{"compound": "(001)-oriented rock-salt MgO/ZnO superlattice", "system": "3 and 1 cation planes in turn, stress-free", "method": "r2SCAN+rVV10", "remark": "not checked against measurements", "total energy referenced to 0.75 NaCl-type MgO plus 0.25 wurtzite-type ZnO [meV per formula unit]": 35.9}